DFT results

We ran r2SCAN meta-GGA on Co$_{6}$LiP$_{4}$ in P$\bar{6}$m2, #187 and found that its log moment slope with log volume is 3.77 and its hydrostatic bulk modulus is 209 GPa. When BaIO$_{6}$Y in P312, #149 is calculated with HSE06 hybrid DFT, the calculated least direct gap is 4.17 eV, the calculated band gap with spin-orbit coupling is 4.17 eV and the calculated least direct gap with spin-orbit coupling is 4.17 eV. We ran r2SCAN meta-GGA on K8Pd3H8 in C2/m and found that its electron mass (along b) is 0.47 m_e, its electron mass (at 26° from [101]) is 0.56 m_e and its electron mass (at 23° from [10−1]) is 0.72 m_e. We ran r2SCAN meta-GGA on As$_{3}$CoHf$_{5}$ in Pnma, #62 and found that its elastic constant (C44) is 109 GPa, its elastic constant (C55) is 85.2 GPa and its elastic constant (C66) is 98.4 GPa.